Calculated properties

According to optB88-vdW//rev-vdW-DF2, the reaction Al(N(CH3)2)3* → Al(N(CH3)2)2* + N(CH3)2* on Al/Cu-terminated η2-CuAl(001) (axes b < c < a) (remark: this method puts whole depositions too far uphill) has a Δ_rE for separately adsorbed species of -0.31 eV.
At the RPBE//r2SCAN+rVV10 level, the reaction CH3* + H* → CH4(g) (recombinative desorption) at two bonded surface atoms (Al-CH3 and Sb-H) on otherwise adsorbate-free AlSb(110) surface (cell cross-section 1.61 nm² parallel to the surface) (remark: not checked against measurements) shows a reaction energy with products at infinite separation of -0.54 eV, a ΔE_r to the adsorbed product state, prior to desorption of -0.43 eV and an energy needed to release the adsorbed product into the gas phase of -0.12 eV.